When the cesium lithium magnesium hydride CsLiMgH4 (space group P4/nmm, No. 129) is calculated with DFT-r2SCAN, the net magnetization is 0.00 μB/atom.
We ran a learned potential, at 300 K with vibrations, on a structure that the potential relaxed and DFT didn't on the titanium cobalt hydride Ti2Co2H (space group Cmce, No. 64) and found that its MLIP atomic volume at room temperature with phonon contributions is 11.08 A^3/atom.
We ran DFT-r2SCAN on the (112) facet of titanium nickel phosphide TiNiP (space group Pnma, No. 62) (no spin) and found that its work function φ is 4.39 eV.
We ran r²SCAN+U on the barium vanadium oxide Ba3VO5 (space group I4/mcm, No. 140) and found that its ΔE_f is -2.94 eV atom⁻¹.
We ran DFT-r2SCAN on L12 Ni3Pd and found that its B_0 is 206 GPa.
We ran DFT-PBEsol on intermetallic LiScRhBi (space group F-43m, No. 216) and found that its V/N is 17.1 A^3/atom.
When the platinum rhodium selenide PtRh2Se5 (space group P-1, No. 2) is calculated with r²SCAN+rVV10, the density ρ is 8.62 g/cm³, the E_hull (compound itself excluded from the hull) is 32 meV/atom, the cohesive energy is 4.37 eV atom⁻¹ and the DOS(E_F) is 0.14 per eV per atom.
We ran r²SCAN+rVV10 on Ho1 Mn1 P1 S1 (space group P21/c, No. 14) (remark: 4f moments left out) and found that its net magnetization is 0.00 μB/atom.
When the hafnium titanium oxide Hf2TiO5 (space group P21/c, No. 14) is calculated with r²SCAN+U, the largest local moment is 0.93 Bohr magnetons, the magnetization is 0.00 T and the energy gain of the FM state over the most stable alternative spin configuration is -238 meV per magnetic atom.
When the (12-32) surface of Cs4BaI6 (space group R-3c) is calculated with DFT-r2SCAN, the E_surf is 0.14 J/m^2.
When Ge3 N4 Y2 (space group P-4m2, No. 115) is calculated with DFT-r2SCAN, the ΔE_f is -0.76 eV atom⁻¹.
We ran DFT-r2SCAN on the (113) facet of hafnium nickel germanide Hf2Ni9Ge (space group P4/mmm, No. 123) (no spin) and found that its work function φ is 4.74 eV.
When the potassium vanadium copper arsenide K4V7CuAs8 (space group C2, No. 5) is calculated with DFT-r2SCAN, the density ρ is 4.24 g/cm³, the E_hull (compound itself excluded from the hull) is 64 meV/atom, the cohesive energy is 3.71 eV atom⁻¹ and the DOS(E_F) is 0.23 per eV per atom.
We ran DFT-HSE06 on nickel pyrovanadate (space group C2/c, No. 15) and found that its net magnetization is 0.00 μB/atom.
We ran the RPA on two polymorphs on γ-dicalcium silicate (space group Pnma, No. 62) and found that its RPA correction to ΔE relative to the starting polymorph is 0.0 meV/atom and its RPA relative energy (starting structure as zero) is 0.0 meV/atom.
We ran DFT-r2SCAN on Zr3MoN5 (space group C2/m) and found that its density ρ is 6.86 g/cm³, its E_hull (compound itself excluded from the hull) is 95 meV/atom, its cohesive energy is 6.62 eV atom⁻¹ and its DOS(E_F) is 0.06 per eV per atom.